Relaxed structures from a DFT study of V on Si's site near the interface of SiO2 on the polar faces of 4H-SiC

They can include metastable forms and reference structures, such as a clean host or a free molecule. Learned potentials proposed many of the starting structures, and made any amorphous part.

A periodic cell (C182H16O126Si239V, charge -2, net moment 1 μB), relaxed in HSE06:
564
Lattice="10.6704 11.089 0 -11.524 11.089 0 -0.8096 0.6209 25.9901" pbc="T T T"
C 3.673 15.699 0.485
C 3.996 4.595 0.552
C -7.904 7.63 0.632
C 3.107 7.653 0.649
C 8.36 9.09 0.616
C 0.949 5.318 0.749
C -4.927 6.871 0.71
C -2.822 9.068 0.71
C 7.56 12.142 0.733
C -6.578 12.735 0.683
C 4.537 12.712 0.687
C 0.547 16.459 0.746
C -2.209 17.054 0.667
C 1.882 2.382 0.802
C -1.082 3.083 0.834
C -4.045 3.895 0.806
C -1.918 6.096 0.834
C 5.912 6.791 0.8
C 0.16 8.323 0.82
C -5.781 9.833 0.801
C 5.317 9.798 0.778
C -8.756 10.57 0.797
C 2.313 10.594 0.762
C 10.457 11.239 0.806
C -0.677 11.259 0.779
C -3.563 12.192 0.752
C 1.471 13.502 0.768
C -4.507 15.021 0.837
C -1.503 14.168 0.856
C -0.209 19.408 0.851
V -3.63 18.288 0.989
Si 2.728 5.864 1.195
Si 7.088 10.293 1.209
Si 3.223 13.984 1.234
Si 2.336 16.947 1.152
Si -6.21 8.096 1.335
Si -4.06 10.37 1.277
Si -7.914 13.974 1.272
Si 5.324 16.221 1.298
Si 0.607 3.591 1.415
Si -2.352 4.341 1.419
Si -3.242 7.352 1.359
Si 4.817 8.093 1.385
Si 1.868 8.855 1.355
Si -1.12 9.549 1.372
Si 4.052 11.036 1.368
Si -7.051 11.055 1.39
Si -10.054 11.755 1.415
Si 1.033 11.79 1.389
Si -4.926 13.3 1.393
Si 6.198 13.262 1.372
Si 0.184 14.723 1.376
Si -2.763 15.459 1.398
Si -5.858 16.192 1.372
Si 1.489 19.913 1.364
Si -1.53 20.606 1.383
Si -0.234 6.612 1.455
Si -1.889 12.498 1.512
Si 9.221 12.464 1.515
Si -0.667 17.699 1.452
C 2.742 5.856 3.147
C 2.338 16.938 3.123
C -3.22 7.341 3.244
C -6.211 8.083 3.224
C 1.896 8.829 3.246
C -4.06 10.334 3.202
C 7.046 10.313 3.164
C 4.039 11.039 3.249
C -7.907 13.987 3.199
C 3.204 13.995 3.167
C 5.309 16.21 3.202
C -3.648 18.406 3.188
C 0.622 3.621 3.291
C -2.358 4.375 3.288
C -0.223 6.591 3.308
C 4.854 8.092 3.257
C -9.178 8.812 3.253
C -1.099 9.548 3.262
C -7.055 11.046 3.269
C -10.046 11.762 3.294
C 1.045 11.779 3.27
C 6.181 13.246 3.254
C -4.933 13.255 3.275
C 0.202 14.725 3.268
C -2.792 15.459 3.282
C -5.819 16.191 3.256
C -0.66 17.684 3.309
C -1.518 20.626 3.273
C -1.923 12.496 3.352
C 9.18 12.49 3.352
Si 2.343 4.135 3.84
Si 4.443 6.354 3.842
Si -4.503 8.591 3.838
Si 6.615 8.557 3.786
Si 5.76 11.51 3.847
Si 4.891 14.482 3.842
Si 1.921 15.227 3.817
Si -4.085 16.716 3.835
Si 4.024 17.439 3.821
Si 1.065 18.166 3.843
Si 0.214 1.901 3.934
Si -0.649 4.859 3.905
Si -3.657 5.612 3.86
Si 1.496 7.091 3.86
Si -1.515 7.828 3.89
Si -7.485 9.314 3.876
Si 3.602 9.322 3.884
Si 0.615 10.05 3.884
Si -2.37 10.774 3.905
Si 8.726 10.752 3.89
Si -5.349 11.533 3.878
Si -8.337 12.271 3.881
Si 2.766 12.279 3.854
Si -0.215 13.012 3.918
Si -3.224 13.747 3.901
Si 7.88 13.732 3.9
Si -6.22 14.48 3.881
Si -1.085 15.956 3.89
Si -1.977 18.901 3.863
Si 0.191 21.116 3.888
C -6.64 6.353 5.73
C 4.448 6.353 5.746
C -4.505 8.578 5.741
C 6.589 8.573 5.72
C 5.747 11.51 5.749
C 4.89 14.478 5.746
C 1.922 15.223 5.735
C 1.07 18.168 5.748
C 0.203 1.905 5.81
C 2.345 4.134 5.752
C -0.652 4.861 5.784
C -3.653 5.609 5.753
C 1.494 7.086 5.758
C -1.511 7.822 5.776
C -7.485 9.311 5.772
C 3.601 9.318 5.775
C 0.62 10.044 5.781
C -2.373 10.766 5.788
C 8.723 10.763 5.78
C -5.352 11.513 5.771
C -8.338 12.267 5.782
C 2.761 12.272 5.761
C -0.224 13 5.798
C -3.228 13.731 5.785
C 7.874 13.731 5.781
C -6.215 14.472 5.776
C -1.081 15.948 5.776
C -4.085 16.692 5.75
C -1.943 18.907 5.769
C 0.197 21.123 5.786
Si -3.662 18.425 6.347
Si 0.642 3.636 6.387
Si -2.368 4.37 6.374
Si 2.763 5.854 6.39
Si -0.215 6.591 6.373
Si -3.231 7.34 6.361
Si -6.21 8.074 6.37
Si 4.89 8.079 6.363
Si -9.189 8.802 6.387
Si 1.906 8.811 6.393
Si -1.086 9.545 6.4
Si -4.08 10.287 6.4
Si 7.016 10.277 6.382
Si -7.057 11.032 6.399
Si 4.041 11.036 6.387
Si -10.042 11.76 6.409
Si 1.057 11.771 6.399
Si -1.944 12.498 6.384
Si 9.152 12.487 6.384
Si -4.936 13.234 6.388
Si 6.161 13.23 6.371
Si -7.911 13.987 6.402
Si 3.189 13.991 6.381
Si 0.215 14.731 6.375
Si -2.799 15.464 6.368
Si -5.792 16.21 6.362
Si 5.304 16.209 6.357
Si 2.337 16.941 6.377
Si -0.647 17.68 6.358
Si -1.517 20.623 6.391
C -5.369 5.118 8.243
C -3.234 7.341 8.239
C -0.638 17.679 8.243
C -3.663 18.429 8.234
C 0.645 3.635 8.266
C -2.365 4.364 8.254
C 2.758 5.849 8.289
C -0.211 6.59 8.251
C -6.208 8.07 8.268
C 4.888 8.072 8.265
C -9.188 8.802 8.282
C 1.906 8.805 8.285
C -1.085 9.543 8.287
C -4.081 10.287 8.294
C 7.014 10.285 8.283
C -7.061 11.027 8.297
C 4.037 11.03 8.287
C -10.044 11.765 8.301
C 1.054 11.768 8.293
C -1.945 12.487 8.26
C 9.151 12.485 8.26
C -4.942 13.22 8.271
C 6.155 13.22 8.258
C -7.912 13.98 8.3
C 3.189 13.981 8.284
C 0.22 14.725 8.258
C -2.793 15.454 8.254
C -5.798 16.208 8.251
C 2.335 16.938 8.279
C -1.513 20.631 8.282
Si -1.056 3.109 8.848
Si -1.933 6.122 8.823
Si -1.482 14.203 8.844
Si -4.531 14.954 8.836
Si 6.565 14.951 8.83
Si -2.361 17.212 8.817
Si 1.053 5.353 8.912
Si -4.932 6.837 8.885
Si -7.907 7.571 8.912
Si 3.191 7.573 8.914
Si 0.199 8.308 8.901
Si -2.799 9.053 8.903
Si -5.787 9.789 8.923
Si 5.311 9.79 8.916
Si -8.765 10.527 8.916
Si 2.334 10.531 8.912
Si -11.762 11.269 8.906
Si -0.662 11.275 8.905
Si -3.647 12.014 8.918
Si 7.448 12.01 8.909
Si -6.64 12.746 8.945
Si 4.458 12.747 8.935
Si -9.614 13.495 8.929
Si 1.485 13.498 8.919
Si -7.489 15.704 8.921
Si 3.608 15.703 8.912
Si 0.626 16.444 8.903
Si -5.358 17.928 8.884
Si -0.229 19.395 8.895
Si -3.227 20.139 8.895
C -1.044 3.095 10.709
C -1.934 6.124 10.672
C -1.47 14.185 10.707
C -4.541 14.939 10.688
C 6.557 14.939 10.682
C -2.361 17.213 10.668
C 1.051 5.345 10.822
C -4.931 6.833 10.782
C -7.903 7.571 10.819
C 3.194 7.571 10.821
C 0.194 8.298 10.792
C -2.801 9.048 10.798
C -5.787 9.787 10.828
C 5.309 9.787 10.823
C -8.769 10.527 10.806
C 2.329 10.528 10.801
C -11.766 11.277 10.799
C -0.667 11.278 10.798
C -3.644 12.015 10.829
C 7.451 12.014 10.822
C -9.617 13.501 10.835
C 1.483 13.502 10.826
C -7.486 15.701 10.829
C 3.612 15.701 10.82
C 0.626 16.435 10.814
C -5.358 17.922 10.783
C -0.232 19.387 10.788
C -3.228 20.136 10.792
C -6.644 12.742 10.875
C 4.454 12.742 10.866
Si -2.365 4.356 11.086
Si -2.791 15.447 11.085
Si -1.511 1.426 11.45
Si -5.326 5.095 11.381
Si -0.258 6.564 11.393
Si -3.215 7.301 11.383
Si -9.201 8.801 11.414
Si 1.898 8.802 11.413
Si -1.084 9.546 11.391
Si -4.077 10.283 11.439
Si 7.021 10.281 11.431
Si -10.053 11.766 11.406
Si 1.046 11.768 11.402
Si 6.179 13.255 11.444
Si 0.177 14.714 11.449
Si -5.752 16.185 11.386
Si 2.338 16.935 11.446
Si -0.684 17.653 11.388
Si -3.641 18.39 11.379
Si -1.511 20.633 11.388
Si 0.602 3.623 11.456
Si 2.764 5.846 11.453
Si -6.196 8.062 11.459
Si 4.902 8.063 11.459
Si -7.076 11 11.48
Si 4.023 11.001 11.475
Si -1.936 12.518 11.451
Si -4.918 13.257 11.451
Si -7.924 13.993 11.502
Si 3.175 13.993 11.494
C -2.359 4.337 12.81
C -2.785 15.426 12.809
C -5.28 5.08 13.261
C -0.287 6.53 13.293
C -3.197 7.268 13.277
C -9.22 8.795 13.289
C 1.878 8.796 13.288
C -1.082 9.557 13.261
C -4.079 10.28 13.328
C 7.021 10.277 13.319
C -10.05 11.765 13.263
C 1.049 11.767 13.259
C -5.707 16.17 13.267
C -0.712 17.619 13.289
C -3.623 18.356 13.274
C -1.508 20.645 13.258
C -1.517 1.45 13.429
C 0.561 3.625 13.409
C 2.782 5.858 13.359
C -6.179 8.054 13.401
C 4.918 8.054 13.402
C -7.081 10.979 13.403
C 4.019 10.979 13.399
C -1.942 12.54 13.43
C -4.904 13.266 13.385
C 6.194 13.265 13.376
C 0.136 14.714 13.402
C 2.357 16.947 13.35
C -7.944 14.01 13.466
C 3.155 14.01 13.457
Si -0.906 4.791 13.839
Si -3.461 5.435 13.784
Si -1.503 7.812 13.838
Si -1.331 15.881 13.836
Si -3.885 16.525 13.784
Si -1.929 18.9 13.835
Si -2.743 2.88 13.868
Si -6.543 6.296 13.912
Si 4.554 6.297 13.92
Si 1.419 7.072 13.889
Si 6.664 8.523 13.95
Si -10.482 10.043 13.878
Si 0.617 10.046 13.874
Si -2.369 10.772 13.929
Si 8.728 10.77 13.925
Si -3.168 13.971 13.87
Si 0.993 18.159 13.887
Si 0.222 1.87 13.99
Si 2.242 4.196 14.042
Si -4.435 8.524 13.953
Si -7.544 9.212 14.031
Si 3.555 9.213 14.029
Si -5.358 11.517 13.966
Si 5.745 11.514 13.954
Si -8.367 12.234 13.963
Si 2.733 12.235 13.956
Si -0.202 12.962 13.986
Si -6.177 14.504 13.96
Si 4.922 14.502 13.951
Si 1.817 15.285 14.031
C -2.381 4.406 15.127
C -2.803 15.497 15.126
H 1.256 7.146 15.336
H 0.834 18.228 15.334
O -6.305 6.16 15.54
O 4.789 6.158 15.549
O -1.559 7.936 15.468
O -10.434 10.206 15.522
O 0.666 10.21 15.518
O -1.985 19.024 15.465
O 0.424 1.651 15.649
O -4.109 8.552 15.584
O 6.991 8.551 15.579
O -7.773 8.93 15.648
O 3.323 8.929 15.646
O -2.365 10.5 15.559
O 8.733 10.499 15.555
O -5.475 11.52 15.581
O 5.652 11.511 15.569
O -8.581 12.108 15.593
O 2.521 12.111 15.585
O 0 12.744 15.646
O -6.016 14.718 15.59
O 5.089 14.717 15.58
O 1.554 15.574 15.644
O 1.979 4.479 15.658
Si -2.614 8.988 16.121
Si -3.039 20.077 16.12
H -2.4 4.443 16.212
Si -10.005 11.621 16.22
Si 1.097 11.626 16.211
H -2.819 15.539 16.211
Si -6.348 16 16.519
Si 4.751 16 16.506
H -0.706 1.778 17.074
Si 2.386 5.125 17.096
O 2.427 6.739 17.08
Si -8.029 8.238 17.109
Si 3.066 8.233 17.105
Si -5.327 11.832 17.145
Si 5.798 11.804 17.135
H -1.14 12.84 17.069
Si 1.962 16.216 17.084
O 2.01 17.831 17.08
O 7.032 12.817 17.331
O -4.096 12.857 17.315
O -7.657 15.654 17.398
O 3.442 15.651 17.381
O -4.845 5.274 17.648
O -2.357 8.909 17.688
O -6.66 12.548 17.737
O 4.461 12.523 17.706
O -5.265 16.358 17.654
O -2.782 20.005 17.685
O -6.575 8.183 17.799
O 4.517 8.164 17.794
O 6.058 10.369 17.846
O -9.89 11.472 17.819
O 1.21 11.475 17.809
O -1.068 1.546 17.937
O -5.053 10.402 17.867
O -1.533 12.599 17.917
O 2.065 9.083 18.048
O -9.027 9.086 18.055
O 1.496 4.586 18.332
O 1.071 15.66 18.308
Si -2.93 13.228 18.369
Si 8.181 13.199 18.401
O -2.427 3.736 18.523
O -2.812 14.847 18.487
Si 5.566 9.043 18.639
O -2.189 6.436 18.711
Si -5.537 9.066 18.65
O -2.584 17.535 18.693
Si -2.725 7.952 18.933
Si -9.64 10.297 18.942
Si 1.467 10.303 18.929
Si -3.143 19.042 18.929
O -4.756 19.128 19.029
O -4.333 8.069 19.05
Si -6.996 13.301 19.137
Si 4.107 13.271 19.102
Si -5.26 5.015 19.237
O 2.541 13.642 19.192
O -8.555 13.694 19.276
Si -5.644 16.112 19.253
O -6.062 14.565 19.405
O 5.019 14.551 19.377
Si -2.45 5.031 19.494
Si -2.818 16.13 19.481
O 0.057 9.996 19.643
Si 1.451 14.748 19.614
Si 1.856 3.701 19.66
H -6.685 17.014 19.735
H 4.358 17.002 19.703
O -0.368 21.064 19.658
O -3.363 12.531 19.761
O 7.778 12.472 19.783
O 4.854 9.54 19.982
O -6.248 9.553 20
O -3.926 5.205 20.132
O 2.501 10.637 20.145
O 0.089 14.045 20.129
O -4.295 16.28 20.126
O 0.496 2.993 20.174
O -8.599 10.65 20.152
O 4.518 12.227 20.245
O -2.04 8.545 20.252
O -6.583 12.245 20.273
O -2.486 19.636 20.255
O -1.717 15.89 20.623
O -1.371 4.797 20.66
Si -7.058 10.763 20.677
Si 4.049 10.751 20.667
Si -1.014 9.659 20.804
O 2.046 15.644 20.843
Si -1.418 20.692 20.844
O 2.393 4.635 20.897
Si -0.555 3.544 21.294
O -1.881 10.936 21.277
O 9.262 10.899 21.324
Si -2.862 12.227 21.261
Si 8.249 12.165 21.301
Si -0.92 14.635 21.273
O -1.561 2.385 21.745
O -1.971 13.502 21.713
O 1.012 6.666 21.769
O 0.73 17.679 21.779
O -0.624 19.961 22.036
O -0.246 9.002 22.067
Si 1.592 5.209 22.196
O -6.597 10.698 22.225
O 4.478 10.678 22.212
O -4.187 12.007 22.178
O 6.901 11.988 22.187
Si 1.284 16.216 22.174
O 0.357 4.177 22.484
O 0.051 15.176 22.454
Si 0.169 7.619 22.771
Si -0.215 18.573 22.774
Si 5.736 11.258 23.094
Si -5.482 11.547 23.062
O -1.162 6.797 23.224
O -1.44 17.627 23.183
O 2.217 16.346 23.492
O 2.405 5.43 23.567
O -6.275 12.703 23.824
O 6.429 10.054 23.866
O 0.804 18.945 23.999
O 1.101 7.887 24.063
O 4.957 12.263 24.128
O -2.312 4.509 24.153
O -7.454 14.777 24.245
O -5.966 5.995 24.311
O -7.129 8.188 24.279
O -4.399 8.296 24.307
O 3.859 8.252 24.284
O 2.213 10.123 24.309
O 8.732 10.624 24.32
O -4.951 10.682 24.302
O -0.028 11.526 24.339
O 3.999 14.684 24.269
O -6.629 17.081 24.328
O -1.213 2.175 24.401
O -8.715 10.1 24.364
O -2.408 10.539 24.366
O -11.05 11.333 24.37
O -8.842 12.646 24.401
O 2.327 12.678 24.37
O -1.862 13.344 24.366
O -2.955 15.93 24.404
Si -1.532 5.905 24.512
O -2.643 19.201 24.487
Si 3.385 16.14 24.597
Si 3.565 5.126 24.661
Si -2.2 17.534 24.699
Si -3.81 20.42 24.722
Si -5.751 7.524 24.83
Si -8.639 8.541 24.763
Si 2.361 8.594 24.791
Si -3.771 9.741 24.849
Si 3.816 13.182 24.804
Si -7.415 13.293 24.785
Si -9.568 11.319 24.946
Si 1.476 11.408 24.905
Si 9.682 11.734 24.926
Si -1.515 11.837 24.901
O -4.911 19.029 24.852
Si 5.102 7.455 24.975
Si -2.273 3.171 25.098
Si -2.814 14.466 25.113
O -0.127 5.682 25.329
O -2.549 6.809 25.394
O 7.074 13.255 25.357
O -4.126 13.366 25.389
O -0.663 17.12 25.369
H 0.995 3.005 25.698
H -4.806 4.496 25.703
H -0.66 8.897 25.715
H 4.457 10.391 25.674
H -6.634 10.467 25.699
H 0.58 14.13 25.663
H -5.311 15.648 25.733
H -1.066 19.976 25.748
